DFT results

| crystal | case | theory | remark | result |
|---|---|---|---|---|
| indium zinc oxide (amorphous, 2 In per 1 Zn) | In atom (bonded to 6 O; 3.33 Å from the defect) at an O vacancy (charge +2; the missing O was bonded to 4 In; nearest metals In at 2.1 Å, In at 2.3 Å, In at 2.5 Å, In at 2.6 Å and In at 3.3 Å) | HSE06 on r²SCAN geometries | such values missed their lab check, which had only other elements; a learned potential made the glass | ¹¹⁵In NQCC (C_Q) 221 MHz |
| indium zinc oxide (amorphous, 5 In per 1 Zn) | In atom (with a share of the trapped electrons; neighbours O at 2.06, 2.15, 2.18 and 2.27 Å; nearest metal In at 2.82 Å; 2.25 Å from the defect) at an O vacancy holding one H (charge -1; as H on metal; the missing O was bonded to 3 In; nearest metals In at 1.7 Å, In at 2.0 Å, In at 2.3 Å, In at 2.9 Å and Zn at 3.4 Å) | r²SCAN | such values missed their lab check, which had only other elements; a learned potential made the glass; the structure isn't a minimum in HSE06; it may ionize in a larger cell; metals trap two of the electrons, and in HSE06 such forms are almost never as stable as charge +1 | ¹¹⁵In NQCC (C_Q) -266 MHz; quadrupolar asymmetry 0.70 |